polar orthorhombic (Pca21) ZrO2 with Al on 12.5% of the cation sites and Nb on 12.5% of the cation sites, stress-free, one quasi-random Zr24Al4Nb4O64 cell by DFT (r2SCAN) (remark: not checked against measurements) => average ion-clamped dielectric constant ε∞ 4.95
tetragonal (P42/nmc) Hf0.5Zr0.5O2 with Ba on 3.12% of the cation sites and compensating vacancies on 1.56% of the O sites, clamped to the polar phase's (001) plane at -3% biaxial strain, in its own lowest orientation, one quasi-random Zr16Hf15BaO63 cell by DFT (r2SCAN) (remark: not checked against measurements; the tetragonal cell is distorted, and is tetragonal only on average) => average ion-clamped dielectric constant ε∞ 4.84